Calculated properties

Crystal; Space group; Method; Magnetic moment per atom [μB/atom]
SrCoNi₄As₃ (strontium cobalt nickel arsenide); Cmcm; GGA-PBE; 0.00